Simulation summary

Calculations on Li$_{3}$VS$_{4}$ (lithium vanadium sulfide) (P$\bar{4}$3m) with BLYP yield a ΔH$_{f}$ of -1.29 eV per atom.

Calculations on CsKAgInCl$_{6}$ (F$\bar{4}$3m) with r2SCAN+D3(BJ) (remark: doubtful: it includes the strain energy of another functional's geometry) yield a ΔH$_{f}$ of -1.69 eV per atom.

With PET-OMat-S (machine-learned potential), we obtain for Li$_{4}$MgBi$_{3}$ intermetallic (I4/mmm) a ΔH$_{f}$ of -0.33 eV per atom.

With DFT (PBE), we obtain for Sc$_{2}$AlN$_{3}$ (scandium aluminum nitride) (Cmcm) (remark: doubtful: it includes the strain energy of another functional's geometry) a ΔH$_{f}$ of -1.55 eV per atom.

Calculations on Cd$_{2}$Zn$_{2}$S$_{3}$Se (Pm) with DFT (PBEsol) yield a ΔH$_{f}$ of -0.67 eV per atom.

With DFT (PBEsol), we obtain for LaCo$_{4}$Ni intermetallic (Cmmm) a ΔH$_{f}$ of -0.05 eV per atom.

With PET-MAD-S 1.6 (machine-learned potential), we obtain for In4Al2P3Sb3 (Cm) a ΔH$_{f}$ of -0.28 eV per atom.

Calculations on Au$_{2}$Ag$_{5}$PdIn$_{2}$ intermetallic (Pm) with LAK (remark: doubtful: it includes the strain energy of another functional's geometry) yield a ΔH$_{f}$ of 0.06 eV per atom.

With PET-OMat-S (machine-learned potential), we obtain for Pd2Au3Cu2Si3 (P2/m) a ΔH$_{f}$ of -0.14 eV per atom.

Calculations on Y4O3S3 (Pm) with DFT (PBEsol) yield a ΔH$_{f}$ of -2.87 eV per atom.

Calculations on Fe$_{3}$Co$_{3}$NiPd$_{2}$ intermetallic (P31m) with PET-OMat-S (machine-learned potential) yield a ΔH$_{f}$ of 0.06 eV per atom.

With PET-MAD-S 1.6+D3(BJ) (machine-learned potential), we obtain for niobium arsenide (I4$_{1}$md) a ΔH$_{f}$ of -0.83 eV per atom.